Task: estimate the PBEsol + Landauer transport result for the C54 TiSi2 (113) twin boundary with Mg substituting for Ti (1.4 solutes/nm², a < b < c setting) (remark: the same calculation in r2SCAN missed its lab check on pure metals' clean boundaries; may not be converged).
Answer: specific resistance added to the clean boundary's 0.39 fΩ m², specific resistance 2.05 fΩ m², mean electron reflection probability 55.1 % and Landauer conductance per area 0.2693 ×10¹⁵ S/m²

Q: What does PBEsol + Landauer transport give for Ni substituting for Al at the Σ3 (112)[1-10] symmetric tilt grain boundary of L1₂ Al3Sc (with 1.22 solute atoms per square nanometre) (remark: the same calculation in r2SCAN missed its lab check on pure metals' clean boundaries; may not be converged)?
A: The specific resistance added to the clean boundary's is 0.32 fΩ m², the specific resistance is 2.05 fΩ m², the mean electron reflection probability is 53.6 % and the Landauer conductance per area is 0.2616 ×10¹⁵ S/m².

Task: estimate the r2SCAN + Landauer transport result for Si at the Σ3 (112)[1-10] symmetric tilt grain boundary (coherent twin) in bcc W (substituting for W, 1.36 solute atoms per nm²) (remark: this method missed its lab check on pure metals' clean boundaries; the functionals differ widely on the added resistance; may not be converged).
Answer: specific resistance added to the clean boundary's 0.185 fΩ m², specific resistance 1.18 fΩ m², mean electron reflection probability 49.7 % and Landauer conductance per area 0.4213 ×10¹⁵ S/m²

Q: What does LAK + Landauer transport give for W_Al at the Σ5(210)[001] STGB in NiAl (CsCl structure) (with 1.36 solute atoms per square nanometre) (remark: the same calculation in r2SCAN missed its lab check on pure metals' clean boundaries; may not be converged)?
A: The specific resistance added to the clean boundary's is 0.231 fΩ m², the specific resistance is 1.08 fΩ m², the mean electron reflection probability is 52.3 % and the Landauer conductance per area is 0.4834 ×10¹⁵ S/m².